NaCr3Se5 (Cmcm), (112) surface | r²SCAN | work function 5.2 eV
BaSnGe (0001) surface (P-3m1) | r²SCAN | work function 1.7 eV
Hf3Ta2Al2Si (011) surface (Cmcm) | r²SCAN | work function 4.1 eV
Hf2Si (211) surface (I4/mcm) | r²SCAN | work function 4.2 eV
YCo (I41/amd), (103) surface | r²SCAN | work function 3.1 eV
U5Co3Ni (P3m1), (11-20) surface | r²SCAN | work function 3.6 eV
MoSi2-type FeAl2 (001) surface (I4/mmm) | r²SCAN | work function 3.3 eV
MgCo2Ge2 (105) surface (I4/mmm), spin polarisation off | r²SCAN | work function 4.1 eV
Ca3Ni5 (10-10) surface (P63/mmc) | r²SCAN | work function 2.6 eV
Mn4CuGe (001) surface (P4/mmm) | r²SCAN | work function 4.9 eV
FePtGa (0001) surface (P63/mmc) | r²SCAN | work function 4.3 eV
Ni4Pd (101) surface (I4/m) | r2SCAN+rVV10 | work function 4.5 eV
Sc2Ir5SnB2 (110) surface (P4/mbm) | r²SCAN | work function 4.5 eV
W2MnB4 (015) surface (Immm) | r²SCAN | work function 4.9 eV
1T-TiSe2 (P-3m1), (0001) surface | r2SCAN+D4 | work function 5.5 eV
Nb4W5Bi (110) surface (P4/m) | r²SCAN | work function 3.7 eV